Computed values

Crystal	System	Theory	Remark	Effective coordination number of La	Mean bond length of La [Å]	Effective coordination number of Hf	Mean bond length of Hf [Å]	Effective coordination number of O	Mean bond length of O [Å]
P42/nmc tetragonal HfO<sub>2</sub>, La on 6.25% of cation sites, compensating O vacancies on 1.56% of O sites	lattice-matched to the polar phase's (111) plane under +3% biaxial strain, own minimum-energy orientation, cation disorder from a single Hf<sub>30</sub>La<sub>2</sub>O<sub>63</sub> SQS	r²SCAN+rVV10	the tetragonal cell is distorted, and is tetragonal only on average	7.6	2.434	6.4	2.126	3.2	2.136